Simulation summary

compound	system	functional	remark	XPS chemical shift of Co 2p3/2 from the substrate component [eV]
clean (0001) surface of cobalt	surface Co atom (bonded to H and 9 Co; level with the adsorbate-free surface's top heavy atom; one of 2 alike) beside the adsorbed product of the step B2H6 → H* + B2H5* (B2H6 dissociates at its B-H bond), coverage 1.19 per nm²	RPBE ΔSCF on r2SCAN+rVV10 geometries	its lab check passed, but had no case like this; the product may have lower forms; about the mean of a spin-split line	-0.13